Calculated properties

We ran r2SCAN+rVV10 on lone Na adatom on a suspended 1H-MoS₂ sheet, one layer thick, strained 6% in biaxial tension, with two nearest S vacancies on opposite surfaces (at the saddle point for penetration through the sheet) (remark: the highest hop lies on one face, not in the crossing) and found that its atom-to-midplane distance of the sheet is 2.33 Å, its Bader charge on the Na atom is 0.88 e, its site-projected moment of Na (Hirshfeld scheme) is 0.01 μB, its total magnetisation is 1 μB, its nearest-neighbor Na–S distance is 3.00 Å and its nearest-neighbor Na–Mo distance is 3.37 Å.
When an extra In atom in amorphous La2O3 (mean over cells' lowest sites) is calculated with r2SCAN+rVV10 on r2SCAN geometries (remark: not checked against measurements; a learned potential made the glass; charge or spin leaves the guest in some cells), the (+/0) thermodynamic transition level above the valence band edge is 2.94 eV.
When the band of the symmetric C-H stretch of CH3 bonded to Al (one mode per cell) at the reacting site after the step O-H* + O-AlMe2* → (O)2AlMe* + CH4 (earlier: AlMe3 monomer binds at O-H and loses Me as CH4) on amorphous InGaZnO₄ surface model (OH coverage = 6.9 nm⁻²) (simulation cell of 1.2 nm²) is calculated with rev-vdW-DF2 (remark: such values missed their lab check in r2SCAN+rVV10; one small patch, and a learned potential made the glass; the product may have lower forms), the vibrational frequency in the harmonic approximation is 2924 1/cm.
When the reaction SiCl2* → SiCl* + Cl* on Si-terminated Mo5Si3(110) is calculated with harmonic transition-state theory on rev-vdW-DF2 (remark: this method missed its lab check on barriers), the log10(kf/s⁻¹) at 200 °C is 4.4, the log10(kf/s⁻¹) at 300 °C is 5.8, the log10(kf/s⁻¹) at 400 °C is 6.8, the log₁₀(k_−1/s⁻¹), reverse step, per site with θ = 1 for each reacting adsorbate, T = 300 °C is 3.1 and the log10 of the fraction of gas-phase collisions with the surface that lead to reaction at 300 °C is 0.0.
When the gas-phase protolysis Ru(CH3)Cp(CO)2 + CH3OH → Ru(CH3O)(CH3)(CO)2 + CpH is calculated with transition-state theory with Eckart tunneling on ωB97M-V//ωB97X-D3(BJ) (remark: this method missed its lab check on rates), the log₁₀ of the second-order rate constant (cm³ molecule⁻¹ s⁻¹) in the infinite-pressure limit at 100 °C is -34.4, the log₁₀ of the second-order rate constant (cm³ molecule⁻¹ s⁻¹) in the infinite-pressure limit at 200 °C is -30.0, the log₁₀ of the second-order rate constant (cm³ molecule⁻¹ s⁻¹) in the infinite-pressure limit at 300 °C is -27.2 and the log₁₀ of the second-order rate constant (cm³ molecule⁻¹ s⁻¹) in the infinite-pressure limit at 400 °C is -25.2.
When gas-phase abstraction from SiHCl₃ by GeH₃ to form SiHCl₂ and GeH₃Cl is calculated with CCSD(T)//ωB97X-D3(BJ), the enthalpy of reaction at 298 K is 55.1 kJ mol⁻¹.
We ran ωB97M-V with measured sublimation enthalpies and rev-vdW-DF2's formation energy of the solid on the reaction 2 Ti(C6H6)2(g) + 1/2 Si2Cl6(g) → TiSi(s) + TiCl3(g) + 2 C6H6(g) + 6 C2H2(g) (remark: this method missed its lab check) and found that its change in enthalpy on reaction, ΔH, at 298 K is 9.77 eV.
We ran r²SCAN on a Zn atom (bonded to 4 O at 1.86 to 2.01 Å) in amorphous In-Ga-Zn oxide (In:Ga:Zn = 1:1:2) (defect-free, quenched sample 8) (remark: such values missed their lab check; a learned potential made the glass) and found that its ⁶⁷Zn quadrupole coupling constant (C_Q) is -17.8 MHz and its EFG asymmetry parameter η is 0.70.